formula	symmetry	case	method	remark	E_form [eV]
ThAsS	P4/nmm	neutral Va_S, 24-atom supercell, elemental reference states	DFT-LDA	doubtful: it includes the strain energy of another functional's geometry	4.87